| compound | system | method | remark | result |
|---|---|---|---|---|
| a parallel bilayer of CdI2-type ZnBr2 on SnS2 sliding from AbC AbC to AbC BcA stacking | sites lettered from the bottom, anions in capitals, strained to a common lattice | r2SCAN+rVV10 | not checked against measurements; the shear stress is rough | peak interlayer shear stress (out of AbC AbC stacking) 269 MPa |
| bilayer of GaSe-type Ga2SSe (Se-Ga-Ga-S from the bottom) on GaS sliding from AbbA BccB to AbbA CaaC stacking | sites lettered from the bottom, anions in capitals, strained to a common lattice | r2SCAN+rVV10 | not checked against measurements; the shear stress is rough | peak interlayer shear stress (out of AbbA CaaC stacking) 283 MPa |
| R-type 2L-BN in a sliding-induced stacking transition from Ab Bc to Ab Ca | at -1% biaxial strain, sites lettered from the bottom, anions in capitals | rev-vdW-DF2 | not checked against measurements | peak interlayer shear stress 259 MPa |
| bilayer of GaSe-type Ga2SSe (S-Ga-Ga-Se from the bottom) on ZrS2 sliding from AbC AccA to AbC BaaB stacking | sites lettered from the bottom, anions in capitals, strained to a common lattice | r2SCAN+rVV10 | not checked against measurements; the shear stress is rough | peak interlayer shear stress (out of AbC AccA stacking) 329 MPa |